Computed values

A sheet of NbS2 was studied in r2SCAN+rVV10, where its calculated VBM–CBM gap equals 0.0 eV. Within PBE, orthorhombic TaZrSi2 (No. 31) is found to have a calculated VBM–CBM gap of 0.0 eV. Pb2STe (Pm) was studied in PBE, where its calculated VBM–CBM gap equals 0.5 eV. Within HSEsol, an ultrathin sheet of BiAsSe2Te (bilayer, 180° twist, Te on top of Bi) is found to have a calculated VBM–CBM gap of 0.7 eV.